| Compound | Symmetry | Functional | Electrons per atom (filled shells, Ba 5p) | Band centre from the Fermi level (filled shells, Ba 5p) [eV] | Electrons per atom (filled shells, Zn 3d) | Band centre from the Fermi level (filled shells, Zn 3d) [eV] |
|---|---|---|---|---|---|---|
| BaZn13 | Fm-3c | r2SCAN | 6.0 | -13.59 | 10 | -7.97 |